MgPbS2 (010) [Pmmn], film thickness 11.4 Å | GGA-PBE (remark: doubtful: it includes the strain energy of another functional's geometry) | surface energy: 0.18 J/m2
TiMoN2O2 (001) [C2/m], film thickness 18.9 Å | GGA-PBEsol | surface energy: 0.77 J/m2
Pb4SnSe5 (010) [R-3m], film thickness 8.6 Å | SevenNet-l3i5 (machine-learned potential) | surface energy: 0.21 J/m2
Hf3O8 (010) [Cmmm], film thickness 11.2 Å | SevenNet-0 (machine-learned potential) | surface energy: 0.82 J/m2
molybdenum (110), film thickness 6.6 Å | r2SCAN+D3(BJ)-ATM | surface energy: 3.39 J/m2; vs experiment: Mo (bcc, Im-3m): mean surface energy 2.2 J/m²
orthorhombic ZnSb [Pbca], (010) surface, 11.5 Å film | GGA-PBEsol | surface energy: 0.44 J/m2
NaMnP (100) [P4/nmm], film thickness 5.6 Å | SevenNet-0 (machine-learned potential) | surface energy: 0.83 J/m2
Mn3Ir [P63/mmc], (0001) surface, 8.0 Å film | MACE-MPA-0 (machine-learned potential) | surface energy: 2.31 J/m2